First-principles data

At the r2SCAN on r2SCAN+rVV10 geometries level, a C atom (in C2H5; bonded to 2 H and C, and to Al of the surface; one of 2 alike) of the adsorbed product of the step ZnEt* → Zn* + Et* (earlier: ZnEt2 dissociates at its bond to Et) on clean Al(111) (coverage 0.91 × 10¹⁴ cm⁻²) (remark: the product may have lower forms) shows a Bader atomic charge q(C) in the electronic ground state of -0.61 e, a final-state partial charge on C from Bader analysis, including the charge of the core hole of -1.30 e, an adsorbate Bader electron gain in the core-hole state (overstates charge transfer) of 0.40 and an initial-state C 1s CLS range over like atoms (max − min) of 0.19 eV.